DFT results

## α-cristobalite SiO$_2$(101) with a single-silanol density of 4.9 nm⁻², band of the bend of OH bonded to Si (mixed with the Si-O stretch of OH bonded to Si; motion of the slab's own bonds; the higher in wavenumber of 2 such; one mode per cell) at the reacting site before the step O-MoCl4* + H2O → O-MoCl3(OH)* + HCl (earlier: MoCl5 binds at O-H and loses Cl as HCl), lateral cell size 1.6 nm²
rev-vdW-DF2 results
remark: such values missed their lab check in r2SCAN+rVV10
harmonic frequency: 969 1/cm